Computed values

According to GGA-PBEsol, Ca2ZrSnO6 (space group Pmm2) (remark: doubtful) has a hole effective mass (harmonic mean over directions) of 1.624 mₑ. At the DFT-LDA level, PbFCl-type SrFCl (uniaxial strain ∥ [100]: +3%, transverse dimensions constant) shows a hole effective mass (harmonic mean over directions) of 1.423 mₑ. At the rev-vdW-DF2 level, trigonal Mo4SeTe7 (space group P3m1) (ε_biax = +1.5% in the (0001) plane) (remark: doubtful: the gap is so narrow that the bands may be inverted) shows a hole effective mass (harmonic mean over directions) of 1.222 mₑ. At the GGA-PBEsol level, trigonal InAl2P3 (indium aluminum phosphide) (space group P3m1) ((0001) in-plane biaxial strain of -3.6%, no out-of-plane cell relaxation) shows a hole effective mass (harmonic mean over directions) of 0.317 mₑ, an E(ε) − E(0) of 36.98 meV atom⁻¹ and a half-trace of the in-plane stress tensor (compression negative) of -8.038 GPa. According to DFT-LDA, hexagonal Sr2Br3I (space group P-6m2) (ε_biax = +2.25% in the (10-10) plane) has a hole effective mass (harmonic mean over directions) of 2.370 mₑ, an E(ε) − E(0) of 6.225 meV atom⁻¹ and a half-trace of the in-plane stress tensor (compression negative) of 0.976 GPa. At the DFT-LDA level, B1 strontium sulfide (at 3 gigapascals) shows a hole effective mass (harmonic mean over directions) of 0.487 mₑ. According to r²SCAN, LuYIn2O6 (space group Imm2) has a hole effective mass (harmonic mean over directions) of 1.337 mₑ. According to GGA-PBEsol, quartz (silica) (space group P3221) (remark: doubtful) has a hole effective mass (harmonic mean over directions) of 3.293 mₑ. At the GGA-PBEsol level, monoclinic Tl2SrPbI6 (thallium strontium lead iodide) (space group C2/m) shows a hole effective mass (harmonic mean over directions) of 1.308 mₑ. According to GFN1-xTB (tight binding), beta-silicon nitride (ε_biax = +1.5% in the (0001) plane) has a hole effective mass (harmonic mean over directions) of 1.793 mₑ, an E(ε) − E(0) of 6.454 meV atom⁻¹ and a half-trace of the in-plane stress tensor (compression negative) of 5.979 GPa. According to GFN1-xTB (tight binding), ZrTi3O8 (space group P1) (-0.5% biaxial strain in the (001) plane) (remark: doubtful: it relaxed to a cell whose proportions differ from the given one's by over 8%) has a hole effective mass (harmonic mean over directions) of 1.389 mₑ, an E(ε) − E(0) of 0.117 meV atom⁻¹ and a half-trace of the in-plane stress tensor (compression negative) of -0.271 GPa. According to GGA-PBEsol, monoclinic LiCaHGeO4 (space group P21) has a hole effective mass (harmonic mean over directions) of 1.775 mₑ. At the GGA-PBEsol level, MgZnSe2 (space group Cm) (+0.8% biaxial strain in the (100) plane) shows a hole effective mass (harmonic mean over directions) of 0.437 mₑ, an E(ε) − E(0) of 0.749 meV atom⁻¹ and a half-trace of the in-plane stress tensor (compression negative) of 0.670 GPa. According to PW91, tetragonal InAl2PAs2 (space group I-4m2) (at 0.5 gigapascals) has a hole effective mass (harmonic mean over directions) of 0.192 mₑ. At the optB88-vdW level, orthorhombic HfTi3O8 (hafnium titanium oxide) (space group Cmmm) ((100) in-plane biaxial strain of +3%, no out-of-plane cell relaxation) shows a hole effective mass (harmonic mean over directions) of 2.551 mₑ. According to DFT-LDA, rhombohedral ScSb3Te6 (space group R3m) (remark: doubtful: the gap is so narrow that the bands may be inverted) has a hole effective mass (harmonic mean over directions) of 0.104 mₑ. At the GGA-PBEsol level, trigonal Mg3SiGe2N6 (space group P31c) shows a hole effective mass (harmonic mean over directions) of 0.884 mₑ and a total energy with respect to the P31m configuration with 67% unlike-atom pairs of 2.249 meV atom⁻¹. At the r²SCAN level, Ag2BiO3 (space group Pc) (+2.25% shear strain between [100] and [010]) shows a hole effective mass (harmonic mean over directions) of 1.215 mₑ, an E(ε) − E(0) of 0.478 meV atom⁻¹ and a shearing stress (τ) of 0.441 GPa. According to GGA-PBE, Ge2SiN4 (space group Cc) (at 16 GPa) (remark: doubtful) has a hole effective mass (harmonic mean over directions) of 1.301 mₑ. According to GGA-PBEsol, tetragonal In2GaP3 (indium gallium phosphide) (space group I-4m2) has a hole effective mass (harmonic mean over directions) of 0.144 mₑ. At the GGA-PBEsol level, monoclinic CsKGe2Br6 (space group Pm) (lattice parameters set to CsRbGe2Br6 values) shows a hole effective mass (harmonic mean over directions) of 2.313 mₑ. According to GGA-PBEsol, monoclinic aluminum niobate (space group P21/c) has a hole effective mass (harmonic mean over directions) of 1.571 mₑ. According to rSCAN, cubic perovskite lead zirconate (remark: doubtful) has a hole effective mass (harmonic mean over directions) of 1.614 mₑ. According to PW91, LaSb5O12 (space group R-3m) (remark: doubtful) has a hole effective mass (harmonic mean over directions) of 1.944 mₑ. According to GGA-PBE, monoclinic HfSi2O6 (space group C2) (remark: doubtful) has a hole effective mass (harmonic mean over directions) of 3.810 mₑ. According to PBE+D3(BJ), α-titanium nitride bromide (space group Pmmn) (ε_biax = +0.75% in the (001) plane) (remark: doubtful) has a hole effective mass (harmonic mean over directions) of 0.274 mₑ. At the r²SCAN level, monoclinic Al2TaSbO8 (space group P2) (remark: doubtful) shows a hole effective mass (harmonic mean over directions) of 1.631 mₑ. According to PBE+D3(BJ), InGa3Se4 (space group P3m1) has a hole effective mass (harmonic mean over directions) of 0.176 mₑ. At the GGA-PBEsol level, tetragonal NaAuRe2O8 (sodium gold rhenium oxide) (space group I-4) (at 3 gigapascals) (remark: doubtful) shows a hole effective mass (harmonic mean over directions) of 3.913 mₑ. According to PBE+D3(BJ), trigonal Hf3S5Se (space group P3m1) has a hole effective mass (harmonic mean over directions) of 0.302 mₑ, a VRH shear modulus G of 28.37 GPa, a VRH-averaged elastic modulus E of 68.74 GPa, a second-order elastic constant C11 of 142.5 GPa and a second-order elastic constant C12 of 26.82 GPa. According to PBE+D3(BJ), monoclinic AsTaCl8 (space group P2) (remark: doubtful) has a hole effective mass (harmonic mean over directions) of 2.099 mₑ. At the PBE+D4 level, orthorhombic Al4PAs2Sb (space group Pmm2) shows a hole effective mass (harmonic mean over directions) of 0.353 mₑ.